Simulation summary

Crystal & Symmetry & Case & Method & Mean NN distance [angstrom] & z$_{max}$ − z$_{min}$ of the atomic positions [angstrom] & Average layer-to-layer distance [angstrom] \\
\hline
Br4 Co1 Ni1 & P2/m, no. 10 & two-dimensional structure, 2L & rev-vdW-DF2 & 2.537 & 8.985 & 6.090 \\